DFT results

Calculations on the P(In)–Be(In) center in zinc-blende InP (charge +1, Cs symmetry, local vibrational mode: the 6th highest of 14 found about its light atoms, mostly of atoms other than the defect's Be and P, in a phonon gap) with r2SCAN (remark: further local modes may be missing; the cell may be too small) yield a fractional contribution to the mode kinetic energy from one P neighbor 2.29 Å from the defect's P of 0.61, a fractional contribution to the mode kinetic energy from one P neighbor 2.28 Å from the defect's P of 0.16 and a fractional contribution to the mode kinetic energy from a P neighbour 2.29 Å away from the Be of the defect of 0.03.

Calculations on the Hᵢ–Hf(Al) center in rhombohedral perovskite AlLaO₃ (charge +1, C1 symmetry, local vibrational mode: the 3rd highest of 4) with r2SCAN (remark: may depend on the cell's size and k-points) yield a mode kinetic energy fraction on the defect H of 0.32, a modal KE fraction (nearby O, maximum of 5 values) of 0.18, a fraction of the mode's kinetic energy on a nearby O atom (2nd largest contribution among 5 such atoms) of 0.12, a fraction of the mode's kinetic energy on a nearby O atom (3rd largest contribution among 5 such atoms) of 0.08, a fraction of the mode's kinetic energy on a nearby O atom (4th largest contribution among 5 such atoms) of 0.08 and a fraction of the mode's kinetic energy on a nearby O atom (5th largest contribution among 5 such atoms) of 0.07.

With r2SCAN, we obtain for the P(Ge)–As(Ge) center in diamond-cubic Ge (at the measured lattice, charge 0, C3v symmetry, local vibrational mode: the only one, 2-fold degenerate) a mode kinetic energy fraction on the defect P of 0.78, a kinetic energy fraction of the mode localised on the largest contributor of the 3 Ge neighbours at 2.33 Å from the defect P of 0.07, a squared amplitude of the normalized mass-weighted eigenvector on a Ge atom 2.33 Å from the defect P, 2nd largest of 3 such values of 0.07 and a kinetic energy fraction of the mode localised on the 3rd largest contributor of the 3 Ge neighbours at 2.33 Å from the defect P of 0.07.

Calculations on the Oᵢ–Hᵢ center in cubic Y₂O₃ [Ia3̄] (charge -1, C1 symmetry, local vibrational mode: the 2nd highest of 5, a bend or wag of H across its bond to O) with r2SCAN yield a mode kinetic energy fraction on the defect H of 0.99 and an angular deviation from ⟨110⟩ of the motion of the hydrogen atom in the defect of 7 °.

With r2SCAN, we obtain for Ti on Hf's site next to interstitial H in HfZrO4 [Pc] (polar orthorhombic phase, Hf and Zr in alternate (001) planes, charge -3, C1 symmetry, local vibrational mode: the 3rd highest of 3) a mode kinetic energy fraction on the defect H of 0.90, a normalized kinetic energy distribution (KED) weight in the mode for a neighboring O atom 2.18 Å away from the defect's H of 0.04 and a normalized kinetic energy distribution (KED) weight in the mode for a neighboring O atom 2.30 Å away from the defect's H of 0.02.

With r2SCAN, we obtain for the Te(As)–C(As) center in CuAu-type In₀.₅Ga₀.₅As (In and Ga in alternate (001) planes (the real alloy is mostly random), charge 0, Cs symmetry, local vibrational mode: the highest of 3, mainly a stretch of Ga-C) a mode kinetic energy fraction on the defect C of 0.93, a fractional contribution to the mode kinetic energy from a Ga neighbour 2.02 Å away from the C of the defect of 0.06 and a tilt of the defect C atom's oscillation direction away from the c-axis of 50 °.

With r2SCAN, we obtain for the Cᵢ–Cᵢ center in cubic diamond (C) (charge -1, C1 symmetry, local vibrational mode: the 2nd highest of 9 found about its light atoms) a fractional contribution to the mode kinetic energy from one C neighbor 1.28 Å from the defect's C of 0.47, a fractional contribution to the mode kinetic energy from one C neighbor 1.43 Å from the defect's C of 0.25, a share of the mode's kinetic energy on the defect's C with the shorter distance to its nearest C of 0.12 and a fractional contribution to the mode kinetic energy from one C neighbor 1.36 Å from the defect's C of 0.04.

Calculations on Y on Zr's site next to interstitial H in ZrSiO4 [I41/amd] (charge 0, C1 symmetry, local vibrational mode: the 2nd highest of 4, a bend or wag of H across its bond to O) with r2SCAN (remark: the structure may be metastable in r2SCAN) yield a mode kinetic energy fraction on the defect H of 0.90, a normalized kinetic energy distribution (KED) weight in the mode for a neighboring O atom 0.99 Å away from the defect's H of 0.05, a fractional contribution to the mode kinetic energy from a Si atom in the neighbourhood of the defect of 0.02 and a tilt of the defect H atom's oscillation direction away from the c-axis of 64 °.